* Bi₂VSbO₈ (space group I-4, no. 82): vdW-DF2 (remark: doubtful: the cell and its end members may not have kept one structure) E_mix (ref. BiVO₄ and BiSbO₄, both I41/a) 16.7 meV per atom